Calculations on the (101) face of BaLaAlTiO$_{6}$ in Pmmm with r²SCAN (remark: may be polar) yield a specific surface energy of 2.49 J/m^2.

Calculations on the (001) face of W$_{4}$IrB$_{4}$ in C2/m with r²SCAN yield a specific surface energy of 3.01 J/m^2.

Calculations on the (201) surface of TlCd2O2(BO3) in Pbam with r²SCAN yield a specific surface energy of 0.68 J/m^2.

Calculations on the (001) face of RuIrSiP in P2$_{1}$/c with r²SCAN yield a specific surface energy of 1.85 J/m^2.

With r²SCAN, we obtain for the (100) face of Sr$_{2}$VSbO$_{6}$ in Pna2$_{1}$ a specific surface energy of 0.52 J/m^2.

With r²SCAN, we obtain for the (0001) face of La$_{5}$Si$_{3}$ in P6$_{3}$/mcm (alternative slab cut) a specific surface energy of 0.81 J/m^2.

With r²SCAN, we obtain for the (102) face of chalcopyrite cadmium tin phosphide in I$\bar{4}$2d a specific surface energy of 0.73 J/m^2.

With r²SCAN+U, we obtain for the (001) surface of GeMoO4 in P21212 a specific surface energy of 1.28 J/m^2.